When an extra F atom in amorphous Ru80P20 (mean over cells) is calculated with r2SCAN meta-GGA (remark: not checked against measurements; a most stable site has a host atom moved to another place, and a lower one may have been missed; leaves out a cell with no converged saddle; a learned potential made the glass), the ZPVE correction to the diffusion activation energy is 0.00 eV.